Compound & Symmetry & Theory & Calculated absorption edge offset above E$_g$ [eV] & Photon energy at which the direct absorption coefficient reaches 10 μm⁻¹ [eV] & α$_{dir}$(589 nm) [per μm] & Photovoltaic efficiency limit of a 0.5 μm film from direct optical transitions [%] \\
\hline
YPoI & Pmmn & r²SCAN shifted to the HSE06 gap+SOC & 0.86 & 2.19 & 5.6 & 12.4 \\
Hg$_2$Pt$_3$O$_8$ & R$\bar{3}$m & r²SCAN shifted to the HSE06 gap & 0.65 & 3.34 & 0.00 & 6.9 \\
NaTl$_2$PS$_4$ & I$\bar{4}$2m & r²SCAN+rVV10 shifted to the HSE06 gap & 0.39 & 2.87 & 0.029 & 12.9 \\
AgCuFeO4 & C2/m & r²SCAN+U shifted to the HSE06 gap & 0.25 & 1.40 & 52 & 23.8 \\
EuLuSi4N7 & P63mc & r²SCAN shifted to the HSE06 gap & 0.13 & 4.26 & 0.00 & 6.3 \\
SrAs$_2$Se$_4$ & P1 & r²SCAN+rVV10 shifted to the HSE06 gap & 0.20 & 2.28 & 7.1 & 24.5 \\
FrBiS2 & R-3m & r²SCAN shifted to the HSE06 gap+SOC & 0.49 & 2.26 & 5.0 & 18.4 \\
CdTe & P42/mnm & r²SCAN+rVV10 shifted to the HSE06 gap & 0.05 & 2.96 & 4.5 & 27.2 \\
KCrP$_2$Se$_5$S$_2$ & C2 & r²SCAN+rVV10 shifted to the HSE06 gap & 0.09 & 2.93 & 0.00 & 9.9 \\
Na2Ag2US4 & C2/m & r²SCAN shifted to the HSE06 gap & 0.37 & 3.20 & 0.00 & 9.1 \\
Tl2RaS2 & R-3m & r²SCAN+rVV10 shifted to the HSE06 gap & 0.37 & 3.18 & 0.00 & 11.1 \\
AsSe & P2$_1$2$_1$2$_1$ & r²SCAN+rVV10 shifted to the HSE06 gap & 0.42 & 2.06 & 13 & 20.6 \\
Cd$_5$OS$_4$ & I$\bar{4}$m2 & r²SCAN shifted to the HSE06 gap & 0.02 & 3.12 & 5.2 & 27.3 \\
LaZnAsSe & R$\bar{3}$m & r²SCAN+rVV10 shifted to the HSE06 gap & 0.78 & 2.41 & 3.6 & 14.3 \\
C$_7$H$_9$AuCl$_2$N & C2/m & r²SCAN+rVV10 shifted to the HSE06 gap & 0.46 & 3.55 & 0.00 & 6.3 \\
LiBa2CuAs2 & P-6m2 & r²SCAN+rVV10 shifted to the HSE06 gap & 0.32 & 1.94 & 19 & 25.3 \\